DFT results

| Crystal | Symmetry | Case | Theory | Remark | E$_{surf}$ [J/m^2] |
|---|---|---|---|---|---|
| BaAuBiSe3 | P21/m | (010) surface, 4.2 Å film | DFT-PBEsol | doubtful: the cells may differ in a second way, such as a distortion that only some of them made, so their differences needn't come from the stated change | 0.40 |